DFT results

[r2SCAN] RuB4 in Pmmn, no. 59, (001) surface: E_surf = 2.35 J/m2
[r2SCAN] LaGeSe3 in P21/c, no. 14, (100) surface: E_surf = 0.37 J/m2
[r2SCAN] Y8Sc18AlN27 in P3m1, no. 156, (11-20) surface: E_surf = 2.50 J/m2
[r2SCAN] NdIr2 in Fd-3m, no. 227, (211) surface: E_surf = 1.99 J/m2
[r2SCAN] RuIr2Si2 in P-3m1, (10-13) surface: E_surf = 2.29 J/m2
[r2SCAN] Er3CuGa2Al3 in P-62m, no. 189, (10-10) surface: E_surf = 1.42 J/m2
[r2SCAN] BaSr7Cu16Si8Se32 in I222, (001) surface: E_surf = 0.32 J/m2
[r2SCAN+rVV10] ZrFeSi in Pnma, (101) surface: E_surf = 2.50 J/m2
[r2SCAN] Rh4GaGe3 in R3, no. 146, (02-21) surface: E_surf = 1.44 J/m2
[r2SCAN] LiCu15Zn8Ge8S32 in P-4, no. 81, (110) surface (remark: may be polar): E_surf = 0.61 J/m2
[r2SCAN] PbZrO4 in I41/a, no. 88, (112) surface: E_surf = 1.08 J/m2
[r2SCAN] LaPdPb in P-62m, (20-21) surface: E_surf = 0.91 J/m2
[r2SCAN] SnGeO4 in P-421m, no. 113, (110) surface: E_surf = 1.16 J/m2
[r2SCAN] lanarkite-type Pb2MoO5, (11-1) surface: E_surf = 0.25 J/m2
[r2SCAN] Pd4GaGe3 in Pm, no. 6, (001) surface: E_surf = 1.34 J/m2
[r2SCAN] Ca7Ti8SnO24 in I-4m2, no. 119, (001) surface: E_surf = 1.08 J/m2
[r2SCAN] MgHf3N in Pm-3m, no. 221, (221) surface: E_surf = 1.98 J/m2
[r2SCAN+rVV10] InVO4 in I-4, no. 82, (112) surface: E_surf = 0.58 J/m2
[r2SCAN] Ca23CuHf4O32 in Cm, no. 8, (001) surface (remark: may be polar): E_surf = 0.83 J/m2
[r2SCAN+rVV10] Ba2Sc2O5 in Ima2, no. 46, (110) surface (remark: may be polar): E_surf = 1.74 J/m2
[r2SCAN] ZnHfO3 in R-3c, no. 167, (10-14) surface: E_surf = 1.38 J/m2
[r2SCAN] FeCoP in Pnma, no. 62, (210) surface: E_surf = 1.65 J/m2
[r2SCAN] Hf3AuN in Cmcm, no. 63, (010) surface: E_surf = 2.17 J/m2
[r2SCAN] RaSrAuSi3 in Fmmm, no. 69, (110) surface: E_surf = 0.72 J/m2